a free-standing (001) film of 6 cation layers cut from polar orthorhombic (Pca21) Hf0.5Zr0.5O2, polar axis c, Hf and Zr in alternate planes, with 1 × (O replaced by N on the positive face and H⁺ added on the negative face) per 26 Å² cell; r2SCAN+rVV10 (remark: not checked against measurements); mean bond length of O bound to 2 cations (at the polarization's negative face): 2.01 Å; mean Bader charge of O bound to 2 cations (at the polarization's negative face): -1.24 e; mean bond length of O bound to 3 cations (at the polarization's negative face): 2.17 Å; mean Bader charge of O bound to 3 cations (at the polarization's negative face): -1.35 e; mean bond length of OH bound to 2 cations (at the polarization's negative face): 2.18 Å; mean Bader charge of OH bound to 2 cations (at the polarization's negative face): -0.68 e
Rh<sub>2</sub>Ta [#62], DFT-r2SCAN optimised structure, b<sub>0</sub> < a<sub>0</sub> < c<sub>0</sub>; LAK + Boltzmann transport with a constant mean free path (remark: the same calculation in r2SCAN missed its lab check); apparent carrier density from the size of the mean Hall coefficient at 295 K: 0.660 ×10²² cm⁻³; Hall mobility at 295 K per nm of mean free path: 3.87 cm²/(V s)
Ge, substitutional Y atom, total spin moment of 0 μB in the +1 charge state and 1 μB in the 0 charge state; HSE06 hybrid DFT (remark: it has rearranged away from the named sites; one charge is never the lowest (negative U)); transition level above valence band (+1/0): 0.05 eV; transition level below conduction band (+1/0): 0.74 eV
decomposition of surface-bound O<sub>3</sub> to surface-bound O<sub>2</sub> and oxygen adatom on Ru(10-11); harmonic transition-state theory on rev-vdW-DF2 (remark: this method missed its lab check on barriers; it probably has a faster way to split; no saddle, as the path falls straight to the products; a reactant or product has no intact minimum); log10 of the backward rate constant in s⁻¹ (300 °C, per site at unit coverages): -10.6
B<sub>2</sub>H<sub>6</sub> adsorbed on the α-cristobalite SiO<sub>2</sub> (101) surface (4.9 single silanols nm⁻²), molecular adsorption, coverage 0.61 nm⁻²; RPBE-D3//r2SCAN+rVV10 (remark: the same calculation in r2SCAN+rVV10 missed its lab check); adsorption energy (negative if bound): -0.25 eV
bare Co(0001), reaction Mo(C6H6)2 → Mo(C6H6)* + C6H6*, 0.84 nm² cell; RPBE//r2SCAN+rVV10 (remark: r2SCAN+rVV10 missed its lab check on barriers; a higher saddle may lie on the way; crowded by its periodic images; the adsorbed molecule has a nearly broken bond; the saddle covers only part of the step); activation barrier (from the adsorbed state): 0.77 eV
gaseous Mo(OH)2, name: dihydroxomolybdenum; ωB97M-V//ωB97X-D3(BJ); Mo 5s share of the orbital emptied by vertical ionization: 46 %; Mo 4d share of the orbital emptied by vertical ionization: 38 %; O 2p share of the orbital emptied by vertical ionization: 9 %; share of the orbital emptied by vertical ionization that lies outside the free atoms' occupied shells: 7 %; root-mean-square radius of the orbital emptied by vertical ionization: 1.6 Å
WSi<sub>2</sub>(110)/TiN(111)/WSi<sub>2</sub>(110) trilayer (C11b WSi<sub>2</sub>, 7 atomic layers of Ti-terminated rock-salt TiN), stack listed bottom to top, 3:7:3 surface unit cells, maximum strain 1%, twist between close-packed rows of successive crystals 19° then 19°; DFT (PBEsol) (remark: the same calculation in r2SCAN missed its lab check; an idealized interface); work of adhesion (between the TiN and the upper WSi2): 4.73 J/m²
pristine AlN (10-10) facet, O atom (bonded to C, and to Al of the surface; one of 2 alike) of intact adsorbed CO2, adsorbate coverage of 1.08 per nm²; HSE06 ΔSCF on r2SCAN+rVV10 geometries (remark: not checked against measurements); core-level O 1s binding-energy shift (relative to O bonded to C in gaseous CO2): -4.33 eV
decomposition of surface-bound CH<sub>3</sub>CO to surface-bound CH<sub>3</sub>C and oxygen adatom on Rh(211); r2SCAN+rVV10//rev-vdW-DF2 (remark: not checked against measurements; the slab's lower magnetic state isn't used); reaction energy (each species adsorbed separately): -0.24 eV
Zr-substituted rutile TiO<sub>2</sub> (1 Zr_Ti per 8-f.u. cell), epitaxial (110) film fully strained on SnO<sub>2</sub>, monoclinic Cm phase; DFT-LDA (remark: not checked against measurements; functionals give different space groups; for one orientation of the dopants); strain energy relative to the stress-free cell: 225.1 meV per formula unit; mean in-plane stress (positive if tensile): 15.4 GPa; strain imposed on the film's plane through the basal lattice constant (positive if tensile): 2.95 %; strain imposed on the film's plane through lattice constant c (positive if tensile): 7.83 %
the reaction SiFCH3* → CH3* + SiF* on Si-terminated tetragonal WSi2(112); r2SCAN+rVV10//rev-vdW-DF2 (remark: not checked against measurements; the surface itself rearranges); reaction energy (each species adsorbed separately): -0.13 eV
bare Pt(111) surface, reaction HfCp2Me2 → Hf(C5H5)2Me* + Me* (HfCp2Me2 = bis(cyclopentadienyl)dimethylhafnium), lateral cell area: 1.07 nm²; optB88-vdW//r2SCAN+rVV10 (remark: not checked against measurements; its electronic state is in doubt); reaction energy (from the separated reactants to the adsorbed products): -2.69 eV
initially clean Si(100)-p(2×2) with buckled dimers after adsorption of 6.8 H atoms per nm², lateral cell area of 1.18 nm²; r2SCAN+rVV10 (remark: from a provisional projection); mean H-Si ICOHP (added H bonded to 1 Si): -6.10 eV; mean H-Si bond order ICOBI (added H bonded to 1 Si): 0.94
aqueous cleavage of the Si-H bond of Si(SiH3)(PH2)(OH)-H (a cluster model of silicon with phosphorus) by HF2⁻, 3 additional explicit water molecules, 1 M etchant, associative mechanism; ωB97M-V/C-PCM//B3LYP-D4 (remark: this method missed its lab check; the change with temperature is unreliable); log10 of the Eyring rate per bond in s⁻¹ (80 °C, 1 mol/L of etchant): 3.3
reaction H<sub>2</sub>O* → OH* + H* on Mo<sub>5</sub>Si<sub>3</sub>(110); non-spin-polarized r2SCAN+rVV10//rev-vdW-DF2 (remark: the same calculation in rev-vdW-DF2 missed its lab check; these minima needn't be the lowest); forward barrier from the local minimum just before the transition state: 0.560 eV; reverse barrier from the local minimum just after the transition state: 0.885 eV
CH<sub>2</sub>NHC/Ir(111); rev-vdW-DF2; shortest bond from adsorbate C to surface Ir: 1.96 Å; shortest bond from adsorbate N to surface Ir: 2.20 Å; longest C-N bond length within the adsorbate: 1.50 Å; N-H bond length within the adsorbate: 1.03 Å; C-H bond length within the adsorbate: 1.10 Å
dissociative attachment of an electron to an isolated SiF<sub>3</sub>(O<sub>2</sub>CH) molecule to give atomic fluorine and the rearranged anion SiF<sub>2</sub>(O<sub>2</sub>CH)⁻; B2GP-PLYP-D3(BJ)//ωB97X-D3(BJ) (remark: not checked against measurements); thermochemical threshold energy at 0 K: 4.32 eV
rutile TiO<sub>2</sub> supercell (16 formula units) containing 1 oxygen vacancy and 2 Nd substituting for Ti, stress-free P1 phase, most stable arrangement tested, ideal rutile frame with a ≤ b, single-domain state at fixed strain and 0 K; r2SCAN+rVV10 with PBEsol's Born charges and ε∞ (remark: this method missed its lab check; the rutile cell is partly reconstructed; the rutile cell can't hold a distortion that may lower it; the cell is polar, so this may be a frozen ferroelectric's response; undoped rutile TiO2 comes out much too soft); mean static permittivity: 67.9; static permittivity along a: 43.9; static permittivity along b: 56.5; static permittivity along c: 103
thermal ALD of IrAl on Al/Ir-terminated IrAl(110) from IrCp(CO)2, then Al(CH3)2Cl, then H2, doses: 10 Pa for 2 s then 100 Pa for 10 s then 100 Pa for 10 s, with 5 s purges; a mean-field microkinetic model on RPBE//rev-vdW-DF2 (worse than guessing on published processes) (remark: this model missed its lab check; the model has no sink for the precursor's carbon, so any that stays limits growth; saturation is unsure, as dense layers rebuild the surface; self-limited growth, with solid C favoured); net Al growth per cycle (300 °C): 0.68 atoms/nm²; net Ir growth per cycle (300 °C): 0.68 atoms/nm²; net Al growth per cycle (400 °C): 1.9 atoms/nm²; net Ir growth per cycle (400 °C): 1.9 atoms/nm²
non-crystalline Ta<sub>2</sub>O<sub>5</sub> with 4.7 surface OH groups per square nanometer, reaction C4H9S* → C4H8 + S* + H* at a full inhibitor layer of butanethiol (bound by BuSH + OH* → C4H9S* + H2O; 3.1 per nm²), lateral cell area: 1.27 nm²; optB88-vdW//r2SCAN+rVV10 (remark: r2SCAN+rVV10 missed its lab check on layers' densities and losses; one patch of a glass that a learned potential made; the slab has a lower form); activation barrier: 1.84 eV; reaction energy (to the adsorbed products): 1.38 eV; reaction energy (to the separated products): 2.03 eV; desorption energy of the gaseous product: 0.65 eV
Sc–O bond cleavage in Sc(OH)<sub>2</sub>(H<sub>2</sub>O)-OSc(OH)<sub>2</sub>(H<sub>2</sub>O) (a cluster model of Sc<sub>2</sub>O<sub>3</sub>) by HF in aqueous solution, explicit solvation by 3 further H2O, 1 mol dm⁻³ etchant, mechanism in which the metal first coordinates the new ligand; LC-ωPBE-D3(BJ)/SMD//B3LYP-D4 (remark: this method missed its lab check; the metal has fewer neighbors than in many solids, so may react far more easily than its film; the metal may hold too few waters; ωB97M-V's barriers on metals are below measured ones; forms with a further bridge, which can be much lower, were left out); Gibbs energy barrier at 25 °C (largest rise from the reactants or any minimum reached first): 52.8 kJ/mol; log10 of the Eyring rate per bond in s⁻¹ (25 °C, 1 mol/L of etchant): 3.5
AsIn [#216], Fe substituting for In at the (111) coherent twin boundary, rotational twin, charge state 0; r2SCAN meta-GGA (remark: not checked against measurements); segregation energy (on the site nearest the fault plane, negative if bound): -0.009 eV; change in the fault energy per 1% of sites (estimated for a dilute random solution): -0.2 mJ/m²
free pair of neutral sodium and rubidium atoms, lowest state found, referenced to the free atoms; scalar-relativistic ωB97M-V (remark: not checked against measurements); interaction energy (1.8 Å apart): 4.954 eV; interaction energy (2 Å apart): 2.504 eV; interaction energy (2.2 Å apart): 1.232 eV; interaction energy (2.4 Å apart): 0.502 eV; interaction energy (2.6 Å apart): 0.034 eV; interaction energy (2.8 Å apart): -0.283 eV